Calculated properties

Al4Ir3Pt(110) slab in P4/mmm, 6.2 Å thin film / r2SCAN+SOC / DOS within ~0.2 eV of EF: 0.537 states/eV per atom
InS2Sb3Te4 in P1 / rVV10 / G_Hill: 11.26 GPa / Young's modulus (Voigt–Reuss–Hill average): 29.18 GPa / Poisson's ratio (Hill): 0.296
NiAs-type scandium monotelluride, Mn substituting for Sc (Mn_Sc), 1-in-18 replacement / r²SCAN (remark: doubtful: it includes the strain energy of another functional's geometry) / ΔE_sub: 1.46 eV
CuScY in P4/nmm / PET-OMAD-S (machine-learned potential) / ΔHf: -0.17 eV atom⁻¹
As2BaGe in I-42d / GGA-PBEsol / c44: 13.67 GPa / highest zone-center phonon frequency of the computed cell: 267.1 cm⁻¹ / Poisson's ratio (Hill): 0.317 / isotropic aggregate VP: 3.536 km/s / shear sound speed (polycrystalline): 1.831 km/s / Debye temperature from elastic constants: 201.7 K
Ga3IrLa(100) slab in I4mm, 4.3 Å thin film / GGA-PBEsol / E_surf: 1.26 J/m^2
MgCd2Zn3Se6 in Cm, Cl substituting for Se (next to 3 Cd and 1 Zn), 16.7% Cl / r2SCAN+SOC / calculated maximum gap around the Fermi energy: 1.015 eV / calculated ε(lowest unoccupied) − ε(highest occupied): 0.000 eV
monazite-type bismuth phosphate in P21/c, Si substituting for P (Si_P), 1-in-4 replacement / r²SCAN / a-axis lattice constant: 6.525 angstrom / cell parameter along the b axis: 7.006 angstrom / lattice parameter c: 8.128 angstrom / mean distance between the dopant and its 4 nearest neighbours: 1.634 angstrom / ΔV_atom/V_atom: 0.589 %
MgY2Sc in P4mm, (110) surface, 9.9 Å film / SCAN+rVV10 / vacuum work function: 3.23 eV
Ba2CuF6 in Cmce, neutral F vacancy (5-fold site), 36-atom cell / GGA-PBEsol / net spin magnetization integrated over the cell: 3 Bohr magnetons / largest on-site spin moment: 0.606 Bohr magnetons
Pb8S4Se3Te, sheet / GGA-PBEsol (remark: doubtful) / ionization potential (IP): 4.28 eV
NaNbO7ScV in P1 / LDA+U (remark: doubtful: it includes the strain energy of another functional's geometry) / energy of mixing ΔE_mix (reference states: ScNaV2O7 and ScNaNb2O7, both in space group C2): 3.411 meV per atom
Se4TiZr in P2/m / OFR2 / DOS within ~0.4 eV of EF: 0.236 states/eV per atom
Mg3Y in Pm-3m, neutral Y-on-Mg antisite (Y_Mg), supercell of 32 atoms, under yttrium-rich conditions / HSE (remark: doubtful: it includes the strain energy of another functional's geometry) / formation energy E_f: 0.14 eV
Ca2IrO4 in Cmmm, neutral Ir-on-Ca antisite (Ir_Ca), 28-site supercell / GGA-PBEsol / DOS within ~0.4 eV of EF: 0.371 states/eV per atom
CNiPtY2 in P4/mmm, Au substituting for Ni (Au_Ni), 1-in-6 replacement / HSE / DOS within ~0.4 eV of EF: 0.370 states/eV per atom